{"compound": "Mo3AsP2", "space_group": "P-62c", "method": "PBEsol+DMFT", "largest paramagnetic-state d-shell local moment at long times [μ_B]": 0.081, "largest instantaneous d-electron local moment [μ_B]": 1.729, "ratio of the quasiparticle effective mass to the band mass": 1.098}
{"compound": "Pb3Sn3S2Se4", "space_group": "C2", "system": "-0.5% isotropic strain within the (010) plane", "method": "r²SCAN+SOC", "mean atomic volume [Å^3/atom]": 27.5}
{"compound": "TaTe2H", "space_group": "R3m", "method": "r²SCAN+D3(BJ)", "remark": "without LO-TO splitting", "ω_max(Γ) [cm⁻¹]": 928}
{"compound": "Co3V2", "space_group": "I4/mmm", "system": "at p = 4 GPa", "method": "r2SCAN meta-GGA", "remark": "without LO-TO splitting", "ω_max(Γ) [cm⁻¹]": 305}
{"compound": "Ni2TaPO7", "space_group": "Cm", "method": "DFT (PBEsol)", "remark": "not the ground state", "lowest zone-center optical phonon frequency (negative if imaginary) [cm⁻¹]": 71.75}
{"compound": "4H-silicon carbide", "system": "-1.5% isotropic strain within the (11-20) plane", "lab value": "unstrained SiC (4H, P63mc): thermal conductivity = 4.9 W/(cm K) (298 K, high purity), thermal conductivity = 471 W/(m K) (single crystal, in the basal plane, 300 K, semi-insulating), thermal conductivity = 345 W/(m K) (single crystal, along c, 300 K, semi-insulating)", "method": "r2SCAN meta-GGA", "lowest zone-center optical phonon frequency (negative if imaginary) [cm⁻¹]": 198.8, "directionally averaged lattice thermal conductivity κ_L at 300 K [W m⁻¹ K⁻¹]": 478.2, "in-plane (⊥ c) lattice thermal conductivity at 300 K [W m⁻¹ K⁻¹]": 510.1, "c-axis κ_lat at 300 K [W m⁻¹ K⁻¹]": 414.4, "average κ_L at 300 K (isotopically pure) [W m⁻¹ K⁻¹]": 545.6}
{"compound": "Ni3In2Sn", "space_group": "R32", "method": "DFT-LDA", "remark": "doubtful: it includes the strain energy of another functional's geometry", "E_form [eV/atom]": -0.16}
{"compound": "titanium disulfide (TiS2)", "space_group": "R3m", "system": "constrained to the TiSe2 lattice", "method": "HSE12", "computed lowest direct bandgap [eV]": 1.995}
{"compound": "Ga2Cu2Se3Te", "space_group": "C2", "method": "SevenNet-l3i5 (machine-learned potential)", "mean atomic volume [Å^3/atom]": 23.9}
{"compound": "CaBa2B2SeS5", "space_group": "Cm", "method": "HSE06 hybrid DFT", "crystallographic density D_x [g/cm^3]": 3.507, "mean nearest-neighbour distance [Å]": 2.179, "cell parameter a [Å]": 11.65, "lattice parameter b [Å]": 6.573, "c-axis lattice parameter [Å]": 8.085, "conventional unit cell angle β [deg]": 118.3}
{"compound": "In5N3Sb2", "space_group": "R-3m", "method": "HSE06 hybrid DFT", "density of states within about 0.2 eV of the Fermi energy [states/eV per atom]": 0.246}
{"compound": "NaRbS", "space_group": "P-6m2", "method": "SCAN+rVV10", "electron effective mass m* [mₑ]": 0.31}